(101)-oriented L10 MnPd surface (P4/mmm), sites: 2 | RPA, on RPBE's structures | CO adsorption energy E_ads calculated within the random-phase approximation (RPA) -0.16 eV
(0001)-oriented LaRh6Sb4 surface (P-6m2) | RPA, on RPBE's structures | CO adsorption energy E_ads calculated within the random-phase approximation (RPA) -2.05 eV
Zr2InN (P63/mmc), (0001) surface, sites: 2 | RPA, on RPBE's structures | CO adsorption energy E_ads calculated within the random-phase approximation (RPA) -2.34 eV
Hf11N12 (P-1), (001) surface | RPA, on RPBE's structures | CO adsorption energy E_ads calculated within the random-phase approximation (RPA) -0.47 eV
Tm2AlSi2 (Immm), (121) surface | RPA, on RPBE's structures | CO adsorption energy E_ads calculated within the random-phase approximation (RPA) -0.73 eV
B2 RuAl (Pm-3m), (110) surface, sites: 1 | RPA, on RPBE's structures | CO adsorption energy E_ads calculated within the random-phase approximation (RPA) -1.82 eV
CaSn3 (Pm-3m), (111) surface | RPA, on RPBE's structures | CO adsorption energy E_ads calculated within the random-phase approximation (RPA) -0.26 eV
(111)-oriented Li2NiSi surface (F-43m), sites: 1 | RPA, on RPBE's structures | CO adsorption energy E_ads calculated within the random-phase approximation (RPA) -1.19 eV
(111)-oriented C15 HfW2 surface (Fd-3m), sites: 2 | RPA, on RPBE's structures | CO adsorption energy E_ads calculated within the random-phase approximation (RPA) -2.17 eV
(010)-oriented Cu2HgGeSeS3 surface (Cm), sites: 1 | RPA, on RPBE's structures | CO adsorption energy E_ads calculated within the random-phase approximation (RPA) -0.42 eV
Mo3Rh4 (Cmcm), (010) surface, sites: 2 | RPA, on RPBE's structures | CO adsorption energy E_ads calculated within the random-phase approximation (RPA) -1.03 eV
(0001)-oriented Hf2PbC MAX phase surface | RPA, on RPBE's structures | CO adsorption energy E_ads calculated within the random-phase approximation (RPA) -2.30 eV
YHfN2 (R-3m), (10-14) surface | RPA, on RPBE's structures | CO adsorption energy E_ads calculated within the random-phase approximation (RPA) -0.36 eV
(001)-oriented Dy2ThSi4 surface (Immm), sites: 2 | RPA, on RPBE's structures | CO adsorption energy E_ads calculated within the random-phase approximation (RPA) -0.74 eV
(0001)-oriented HoRh6GeSi3 surface (P-6m2), sites: 2 | RPA, on RPBE's structures | CO adsorption energy E_ads calculated within the random-phase approximation (RPA) -2.19 eV
(11-1)-oriented TiNb2C2 surface (C2/c) | RPA, on RPBE's structures | CO adsorption energy E_ads calculated within the random-phase approximation (RPA) -1.89 eV
(10-10)-oriented Zr10Ga3Sb3 surface (P-62m) | RPA, on RPBE's structures | CO adsorption energy E_ads calculated within the random-phase approximation (RPA) -2.05 eV
(010)-oriented NdRh2As surface (Cmcm) | RPA, on RPBE's structures | CO adsorption energy E_ads calculated within the random-phase approximation (RPA) -1.88 eV
(0001)-oriented PrMg2Ni7Al2 surface (R-3m), sites: 2 | RPA, on RPBE's structures | CO adsorption energy E_ads calculated within the random-phase approximation (RPA) -1.56 eV
(0001)-oriented Rh6Sn4B surface (P6_3/mmc), sites: 2 | RPA, on RPBE's structures | CO adsorption energy E_ads calculated within the random-phase approximation (RPA) -1.84 eV
Ti8ON7 (Fm-3m), (100) surface | RPA, on RPBE's structures | CO adsorption energy E_ads calculated within the random-phase approximation (RPA) -0.60 eV
(0001)-oriented Ba3Rh7B2 surface (R-3m) | RPA, on RPBE's structures | CO adsorption energy E_ads calculated within the random-phase approximation (RPA) -2.29 eV
TmIr (Pm-3m), (110) surface | RPA, on RPBE's structures | CO adsorption energy E_ads calculated within the random-phase approximation (RPA) -1.67 eV
BiScTe3 (R3m), (11-20) surface, sites: 1 | the study of adsorption in the RPA (on RPBE's orbitals and r2SCAN+rVV10's structures) | CO adsorption energy E_ads calculated within the random-phase approximation (RPA) -0.52 eV
Ta2V3Os (R-3m), (02-21) surface | RPA, on RPBE's structures | CO adsorption energy E_ads calculated within the random-phase approximation (RPA) -3.31 eV
δ′-Ti2N (I41/amd), (001) surface | RPA, on RPBE's structures | CO adsorption energy E_ads calculated within the random-phase approximation (RPA) -2.72 eV
(0001)-oriented LaNi2Si surface (R-3m) | RPA, on RPBE's structures | CO adsorption energy E_ads calculated within the random-phase approximation (RPA) -1.45 eV
(103)-oriented AgSn2Te3 surface (Immm), sites: 1 | the study of adsorption in the RPA (on RPBE's orbitals and r2SCAN+rVV10's structures) | CO adsorption energy E_ads calculated within the random-phase approximation (RPA) 0.07 eV
(111)-oriented Sc2Rh6P surface (Fm-3m) | RPA, on RPBE's structures | CO adsorption energy E_ads calculated within the random-phase approximation (RPA) -2.05 eV
(110)-oriented RhCuAl2 surface (Cmme) | RPA, on RPBE's structures | CO adsorption energy E_ads calculated within the random-phase approximation (RPA) -1.17 eV
(010)-oriented Pd2SnAs surface (P2_1/c) | RPA, on RPBE's structures | CO adsorption energy E_ads calculated within the random-phase approximation (RPA) -0.24 eV
Zr4GaC3 (P63/mmc), (0001) surface | RPA, on RPBE's structures | CO adsorption energy E_ads calculated within the random-phase approximation (RPA) -2.65 eV